DFT results

Cs2CaYbP2 [P-4m2] was studied in r2SCAN+rVV10, where its band centre from the Fermi level (filled shells, P 3p) equals -2.44 eV.